Computed values

PET-OMat-S (machine-learned potential) run on RbCaSbBr6 [P-31c, trigonal] finished: volume per atom = 41.2 Å3/atom
PBEsol run on BaVSSe2 [Amm2, orthorhombic], FM spin arrangement (remark: doubtful: the average over energy may be far from the value at the Fermi level itself, and can even change the other way) finished: electronic DOS in a window of about ±0.2 eV centered on the Fermi energy = 0.789 states/eV per atom
PBEsol run on Ge6Si5C3 [Cm, monoclinic], -1% [001] uniaxial strain finished: volume per atom = 16.6 Å3/atom
HSE06 run on RuPt2AgAl4 [Pmmm, orthorhombic] finished: computed E_gap = 0.00 eV
PET-OMat-S (machine-learned potential) run on Ag2CuSnS4 [I-42m, tetragonal] finished: volume per atom = 22.6 Å3/atom
PBEsol run on ordered Mg0.5Cd0.25Hg0.25Te [I-4, tetragonal] finished: orientationally averaged effective hole mass (harmonic average) = 0.243 m_0
r2SCAN run on ordered ZnGeAs1.5P0.5 [C2, monoclinic] finished: volume per atom = 21.8 Å3/atom
PET-MAD-S 1.6 (machine-learned potential) run on MgLa2TaO6 [R-3, rhombohedral], ε_biax = -1% in the (11-20) plane finished: volume per atom = 12.4 Å3/atom